Simulation summary

Mo3O16P3 [P-1] / r2SCAN+U / density of states effective mass for electrons 9.2 m_0 / effective density of states at the conduction band edge at 300 K 7e+20 per cm³ / E(next same-spin CB) − E(lowest CB) 0.16 eV / separation between E_c↑ and E_c↓ 0.08 eV / m_h* 4.5 m_0 / m*_DOS,h 3.0 m_0
ordered In0.5Ga0.5N [Pmc21] / r²SCAN / density of states effective mass for electrons 0.10 m_0 / effective density of states at the conduction band edge at 300 K 8.2e+17 per cm³ / gap to the next-higher conduction band 2.77 eV / m_h* 0.85 m_0 / m*_DOS,h 1.2 m_0 / effective density of states for holes at T = 300 K 3.4e+19 per cm³
AgBa2NpS5 [Cmc21] / r2SCAN+rVV10 / density of states effective mass for electrons 13 m_0 / effective density of states at the conduction band edge at 300 K 1.1e+21 per cm³ / E(next same-spin CB) − E(lowest CB) 0.00 eV / m_h* 2.6 m_0 / m*_DOS,h 3.0 m_0 / effective density of states for holes at T = 300 K 1.3e+20 per cm³
Ba2InO6Sb [Fm-3m] / r²SCAN / density of states effective mass for electrons 0.21 m_0 / effective density of states at the conduction band edge at 300 K 2.5e+18 per cm³ / gap to the next-higher conduction band 3.80 eV / m_h* 2.1 m_0 / m*_DOS,h 6.7 m_0 / effective density of states for holes at T = 300 K 4.4e+20 per cm³
Br6KTbTl2 [R3] / r2SCAN+rVV10 / density of states effective mass for electrons 7.3 m_0 / effective density of states at the conduction band edge at 300 K 5e+20 per cm³ / gap to the next-higher conduction band 0.14 eV / m_h* 5.6 m_0 / m*_DOS,h 6.1 m_0 / effective density of states for holes at T = 300 K 3.7e+20 per cm³
Rb2VF4 [I4/mmm] / r2SCAN+U / density of states effective mass for electrons 0.52 m_0 / effective density of states at the conduction band edge at 300 K 9.4e+18 per cm³ / E(next same-spin CB) − E(lowest CB) 1.22 eV / m*_DOS,h 47 m_0 / effective density of states for holes at T = 300 K 8.1e+21 per cm³ / energy separation to the next valence band of the same spin 0.00 eV
AsRhS [Pca21] / r²SCAN / density of states effective mass for electrons 1.7 m_0 / effective density of states at the conduction band edge at 300 K 5.5e+19 per cm³ / gap to the next-higher conduction band 0.00 eV / m_h* 0.57 m_0 / m*_DOS,h 2.0 m_0 / effective density of states for holes at T = 300 K 6.9e+19 per cm³
CoEr2O14S2Te2 [P-1] / r2SCAN+U / density of states effective mass for electrons 13 m_0 / effective density of states at the conduction band edge at 300 K 1.2e+21 per cm³ / E(next same-spin CB) − E(lowest CB) 0.34 eV / separation between E_c↑ and E_c↓ 0.38 eV / m_h* 11 m_0 / m*_DOS,h 8.3 m_0
trizinc tellurate [R-3] / r²SCAN / density of states effective mass for electrons 0.28 m_0 / effective density of states at the conduction band edge at 300 K 3.7e+18 per cm³ / gap to the next-higher conduction band 2.58 eV / m_h* 2.7 m_0 / m*_DOS,h 7.6 m_0 / effective density of states for holes at T = 300 K 5.3e+20 per cm³
Fr2AuOH [P21/m] / r2SCAN+rVV10 / density of states effective mass for electrons 0.93 m_0 / effective density of states at the conduction band edge at 300 K 2.3e+19 per cm³ / gap to the next-higher conduction band 0.35 eV / m_h* 1.0 m_0 / m*_DOS,h 2.0 m_0 / effective density of states for holes at T = 300 K 7.1e+19 per cm³
AgK3P2Rb2 [P63/mmc] / r2SCAN+rVV10 / density of states effective mass for electrons 0.28 m_0 / effective density of states at the conduction band edge at 300 K 3.8e+18 per cm³ / gap to the next-higher conduction band 0.80 eV / m_h* 3.2 m_0 / m*_DOS,h 8.7 m_0 / effective density of states for holes at T = 300 K 6.5e+20 per cm³
aluminium orthoborate [Pnma] / r²SCAN / density of states effective mass for electrons 1.7 m_0 / effective density of states at the conduction band edge at 300 K 5.7e+19 per cm³ / gap to the next-higher conduction band 0.00 eV / m_h* 5.8 m_0 / m*_DOS,h 11 m_0 / effective density of states for holes at T = 300 K 9.3e+20 per cm³
europic fluoride [P-3m1] / r²SCAN / density of states effective mass for electrons 5.6 m_0 / effective density of states at the conduction band edge at 300 K 3.4e+20 per cm³ / separation between E_c↑ and E_c↓ 3.87 eV / m_h* 8.4 m_0 / m*_DOS,h 14 m_0 / effective density of states for holes at T = 300 K 1.3e+21 per cm³
C4H9NO3 [P212121] / r2SCAN+rVV10 / density of states effective mass for electrons 17 m_0 / effective density of states at the conduction band edge at 300 K 1.8e+21 per cm³ / gap to the next-higher conduction band 0.00 eV / m_h* 2.9 m_0 / m*_DOS,h 5.0 m_0 / effective density of states for holes at T = 300 K 2.8e+20 per cm³
CrF6Sn2 [C2/c] / r2SCAN+U+rVV10 / density of states effective mass for electrons 3.3 m_0 / effective density of states at the conduction band edge at 300 K 1.5e+20 per cm³ / E(next same-spin CB) − E(lowest CB) 0.00 eV / separation between E_c↑ and E_c↓ 0.39 eV / m_h* 12 m_0 / m*_DOS,h 11 m_0
C8H5BF3IO4 [P-1] / r2SCAN+rVV10 / density of states effective mass for electrons 12 m_0 / effective density of states at the conduction band edge at 300 K 1.1e+21 per cm³ / gap to the next-higher conduction band 0.29 eV / m_h* 4.3 m_0 / m*_DOS,h 4.2 m_0 / effective density of states for holes at T = 300 K 2.1e+20 per cm³
Na3SSe3Ta [R3m] / r2SCAN+rVV10 / density of states effective mass for electrons 4.2 m_0 / effective density of states at the conduction band edge at 300 K 2.1e+20 per cm³ / gap to the next-higher conduction band 0.00 eV / m_h* 9.2 m_0 / m*_DOS,h 7.4 m_0 / effective density of states for holes at T = 300 K 5e+20 per cm³
C8H6Cl2LiN2O5 [P-1] / r2SCAN+rVV10 / density of states effective mass for electrons 20 m_0 / effective density of states at the conduction band edge at 300 K 2.2e+21 per cm³ / gap to the next-higher conduction band 1.06 eV / m_h* 30 m_0 / m*_DOS,h 11 m_0 / effective density of states for holes at T = 300 K 8.7e+20 per cm³
Sr7Ca2Al3O12F3 [P1] / r²SCAN / density of states effective mass for electrons 0.43 m_0 / effective density of states at the conduction band edge at 300 K 7.1e+18 per cm³ / gap to the next-higher conduction band 0.44 eV / m_h* 2.6 m_0 / m*_DOS,h 4.0 m_0 / effective density of states for holes at T = 300 K 2e+20 per cm³
As3KNa [Fmmm] / r2SCAN+rVV10 / density of states effective mass for electrons 0.46 m_0 / effective density of states at the conduction band edge at 300 K 7.9e+18 per cm³ / gap to the next-higher conduction band 0.05 eV / m_h* 0.54 m_0 / m*_DOS,h 0.60 m_0 / effective density of states for holes at T = 300 K 1.2e+19 per cm³
Br4CsRb2Tl [P2/m] / r2SCAN+rVV10 / density of states effective mass for electrons 0.74 m_0 / effective density of states at the conduction band edge at 300 K 1.6e+19 per cm³ / gap to the next-higher conduction band 0.73 eV / m_h* 4.9 m_0 / m*_DOS,h 8.9 m_0 / effective density of states for holes at T = 300 K 6.7e+20 per cm³
Li3Ag3P2S8 [P1] / r²SCAN / density of states effective mass for electrons 0.92 m_0 / effective density of states at the conduction band edge at 300 K 2.2e+19 per cm³ / gap to the next-higher conduction band 0.01 eV / m_h* 1.6 m_0 / m*_DOS,h 2.0 m_0 / effective density of states for holes at T = 300 K 7.1e+19 per cm³
AlLa3MgS7 [P63] / r²SCAN / density of states effective mass for electrons 1.6 m_0 / effective density of states at the conduction band edge at 300 K 5.2e+19 per cm³ / gap to the next-higher conduction band 0.22 eV / m_h* 1.3 m_0 / m*_DOS,h 1.9 m_0 / effective density of states for holes at T = 300 K 6.4e+19 per cm³
Li3MnO6Pt [C2] / r²SCAN / density of states effective mass for electrons 4.2 m_0 / effective density of states at the conduction band edge at 300 K 2.1e+20 per cm³ / E(next same-spin CB) − E(lowest CB) 2.25 eV / m_h* 10 m_0 / m*_DOS,h 13 m_0 / effective density of states for holes at T = 300 K 1.2e+21 per cm³